When the (110) Fe2Ir surface (C2/m, No. 12) (10.5 Å film) is calculated with SevenNet-0 (machine-learned potential), the E_surf is 2.78 J/m². Experiment gives Fe (bcc, Im-3m) a mean surface energy of 2.1 J/m². We ran PBEsol on the (001) elemental iron surface (Fm-3m, No. 225) (10.2 Å film) and found that its E_surf is 3.08 J/m². When the (100) Co3Si surface (I4/mmm, No. 139) (5.3 Å film) is calculated with BLYP (remark: doubtful: it includes the strain energy of another functional's geometry), the E_surf is 1.83 J/m². We ran rev-vdW-DF2 on the (100) TiRhSi surface (Pnma, No. 62) (9.3 Å film) (remark: doubtful: it includes the strain energy of another functional's geometry) and found that its E_surf is 2.65 J/m².